Relaxed structures from a DFT study of these cases:
- a Si dangling bond (backed by three Si) with added O near the interface of nitrided SiO2 on Si(001)
- a Si dangling bond (backed by three Si) near the interface of nitrided SiO2 on Si(001)

They can include metastable forms and reference structures, such as a clean host or a free molecule. Learned potentials proposed many of the starting structures, and made any amorphous part.

A periodic cell (H4N9O80Si169, charge +1), relaxed in HSE06:
262
Lattice="12.1738 0 0 0 12.1738 0 0.1774 0.0424 29.7856" pbc="T T T"
O 0.737 5.756 0.17
O 4.875 9.834 0.197
O 7.216 2.59 0.348
Si 10.7 11.734 0.35
Si 1.611 0.297 0.383
Si 8.763 3.049 0.579
Si 4.021 5.379 0.582
Si 10.766 7.881 0.621
Si 6.366 10.365 0.632
Si 5.781 1.914 0.687
O 1.288 3.405 0.676
Si 3.425 9.274 0.736
Si 8.494 6.991 0.753
Si 0.071 6.341 1.585
Si 9.795 1.264 1.757
Si 1.41 2.205 1.777
Si 10.942 9.883 1.823
Si 4.855 3.664 1.925
Si 8.613 4.962 1.912
Si 3.753 7.29 1.899
Si 7.351 8.642 1.921
Si 6.101 0.036 2.023
Si 2.42 10.935 1.973
Si 11.642 1.846 3.125
Si 10.56 5.444 3.111
Si 1.837 6.762 3.145
Si 8.027 0.618 3.232
Si 6.738 4.325 3.216
Si 3.081 2.971 3.272
Si 5.557 7.92 3.257
Si 9.167 9.289 3.258
Si 0.597 10.306 3.257
Si 4.235 11.644 3.312
Si 0.038 0.028 4.543
Si 7.38 2.476 4.546
Si 11.058 3.654 4.541
Si 2.431 4.888 4.5
Si 9.857 7.332 4.456
Si 6.148 6.109 4.613
Si 1.25 8.513 4.602
Si 4.897 9.764 4.578
Si 3.702 1.247 4.705
Si 8.579 11.03 4.672
Si 9.207 3.084 5.9
Si 0.666 4.285 5.927
Si 4.271 5.494 5.891
Si 8.026 6.73 5.875
Si 11.6 7.923 5.931
Si 3.087 9.14 5.937
Si 6.721 10.384 5.947
Si 1.837 0.624 5.966
Si 5.576 1.863 5.96
Si 10.431 11.617 5.968
Si 6.142 0.026 7.314
Si 9.807 1.273 7.291
Si 1.264 2.474 7.301
Si 4.916 3.695 7.281
Si 8.598 4.915 7.263
Si 0.05 6.109 7.288
Si 3.696 7.309 7.283
Si 7.374 8.54 7.261
Si 11.02 9.76 7.293
Si 2.474 10.962 7.295
Si 7.986 0.634 8.639
Si 6.751 4.322 8.621
Si 10.403 5.521 8.644
Si 5.539 7.925 8.623
Si 9.182 9.162 8.637
Si 4.303 11.585 8.647
Si 11.62 1.876 8.659
Si 3.096 3.077 8.652
Si 1.879 6.716 8.654
Si 0.671 10.34 8.661
Si 0.064 0.019 9.975
Si 3.687 1.237 9.991
Si 7.367 2.475 9.956
Si 11.021 3.712 9.998
Si 2.507 4.908 10.028
Si 6.15 6.13 10.017
Si 9.795 7.346 10.008
Si 1.276 8.524 10.038
Si 4.906 9.745 9.995
Si 8.576 10.979 10.001
Si 5.533 1.864 11.293
Si 9.184 3.103 11.317
Si 6.734 10.358 11.34
Si 10.428 11.57 11.328
Si 1.872 0.611 11.358
Si 0.666 4.304 11.367
Si 4.328 5.556 11.404
Si 7.977 6.742 11.376
Si 11.615 7.929 11.388
Si 3.096 9.143 11.405
Si 6.08 0.029 12.641
Si 9.848 1.269 12.608
Si 1.279 2.453 12.677
Si 4.978 3.678 12.67
Si 8.599 4.902 12.718
Si 7.349 8.56 12.739
Si 11.029 9.773 12.732
Si 12.22 6.103 12.757
Si 3.71 7.365 12.833
Si 2.432 10.964 12.76
Si 7.982 0.617 13.853
Si 11.643 1.82 14.037
Si 3.14 3.092 13.969
Si 6.766 4.32 14.069
Si 10.415 5.429 14.124
Si 9.207 9.144 14.055
Si 4.282 11.594 14.069
Si 1.827 6.742 14.153
Si 5.576 7.984 14.19
Si 0.622 10.345 14.19
Si 3.553 1.259 15.345
Si 7.659 2.499 15.251
Si 8.611 11.071 15.276
Si 2.529 4.851 15.369
Si 9.805 7.293 15.39
Si 12.142 0.029 15.503
Si 11.091 3.592 15.477
Si 6.176 6.072 15.511
Si 4.949 9.881 15.546
Si 1.186 8.528 15.608
Si 6.248 1.147 16.373
O 4.736 1.663 16.49
Si 9.496 2.397 16.701
Si 0.895 3.879 16.718
Si 4.177 5.825 16.724
Si 7.944 6.987 16.74
Si 6.752 11.023 16.66
Si 10.125 12.151 16.702
Si 1.74 0.903 16.751
Si 3.189 8.894 16.827
Si 11.388 8.079 16.902
H 10.792 9.445 16.944
O 3.728 7.368 17.013
O 7.232 8.486 17.06
O 1.321 2.397 17.304
O 0.732 4.905 17.964
O 2.293 12.136 17.974
O 9.059 3.186 18.105
O 4.224 5.172 18.215
N 9.976 11.337 18.249
O 0.418 10.445 18.402
N 7.215 10.764 18.36
N 3.019 9.491 18.462
Si 7.041 9.067 18.584
Si 1.954 10.794 18.828
Si 8.424 6.66 19.033
O 5.567 8.738 19.092
Si 8.488 11.657 19.098
O 8.168 1.083 19.232
Si 11.203 10.556 19.227
Si 11.194 7.454 19.257
Si 8.393 2.681 19.505
Si 0.843 5.216 19.547
O 7.162 5.798 19.526
O 8.135 8.241 19.453
Si 4.059 8.734 19.646
Si 3.809 5.582 19.735
N 9.962 6.183 19.671
O 0.428 6.78 19.738
O 6.912 3.266 19.856
O 3.705 7.184 19.948
O 2.344 4.968 20.077
N 10.956 9.002 20.063
O 11.886 4.321 20.277
O 1.982 11.061 20.414
O 11.343 11.685 20.397
Si 6.55 4.705 20.538
O 8.764 11.164 20.613
Si 10.375 4.774 20.705
O 4.955 4.906 20.658
N 9.392 3.281 20.795
O 4.017 9.611 21.006
Si 10.095 11.669 21.432
Si 2.902 10.592 21.662
Si 10.726 9.005 21.808
O 7.327 4.97 21.933
O 9.836 0.897 22.079
O 10.501 5.316 22.241
Si 9.308 2.39 22.321
O 9.421 8.183 22.267
O 3.47 11.948 22.316
O 10.472 10.489 22.432
O 12.033 8.473 22.596
O 2.128 9.736 22.771
O 7.848 2.216 23.034
O 5.832 0.514 23.086
O 10.382 2.999 23.341
Si 7.036 5.632 23.384
Si 10.991 4.475 23.546
O 5.441 5.516 23.463
O 7.424 7.196 23.527
Si 4.3 0.319 23.578
O 0.421 4.431 23.631
Si 0.926 9.117 23.633
Si 8.721 8.155 23.741
Si 6.976 1.22 23.994
O 2.893 5.253 24.019
O 3.842 1.766 24.175
O 8.369 9.635 24.325
O 7.785 4.769 24.531
O 7.898 0.057 24.576
Si 4.372 5.432 24.642
O 1.408 7.925 24.604
O 0.339 10.278 24.575
Si 1.573 4.65 24.733
H 9.634 7.515 24.68
O 4.16 11.392 24.754
O 10.355 5.029 24.915
O 10.263 11.433 25.099
O 6.176 1.957 25.234
Si 8.709 10.983 25.174
Si 4.622 2.461 25.447
O 4.661 4.082 25.487
O 4.539 6.789 25.501
O 1.888 3.311 25.569
Si 8.959 4.636 25.647
Si 11.637 10.913 25.758
O 1.094 5.666 25.868
O 5.351 9.392 25.917
Si 0.881 7.235 25.971
O 11.486 7.437 26.244
Si 4.352 10.656 26.163
O 9.045 3.147 26.271
Si 5.255 7.863 26.479
O 0.321 12.05 26.507
O 2.974 10.008 26.732
O 8.347 10.77 26.732
O 8.685 5.652 26.848
O 6.726 7.368 26.843
N 3.777 2.06 26.916
O 11.241 9.872 26.919
Si 2.289 2.938 27.093
O 1.674 7.799 27.243
O 9.205 8.186 27.273
Si 10.8 8.396 27.342
O 4.835 11.757 27.265
O 10.797 1.514 27.501
Si 8.137 7.003 27.509
Si 9.389 2.277 27.603
O 1.157 2.012 27.732
Si 2.856 8.742 27.744
Si 12.234 0.851 27.775
H 7.267 1.351 27.79
O 4.271 7.942 27.764
N 8.231 1.057 27.868
Si 4.206 0.859 28.065
O 2.326 4.238 28.083
Si 8.44 11.56 28.143
O 11.327 8.089 28.823
O 9.524 3.318 28.856
O 9.862 11.349 28.917
O 2.947 0.438 28.997
O 5.343 1.486 29.03
O 7.953 6.774 29.083
O 7.305 10.866 29.062
H 5.104 5.628 29.208
O 2.569 9.186 29.256
N 0.209 0.122 29.362
Si 2.081 4.692 29.636
